formula & space group & method & total magnetic moment per atom [μ_B/atom] \\
\hline
Ru4AlGe5 & Amm2 & r²SCAN & 0.22 \\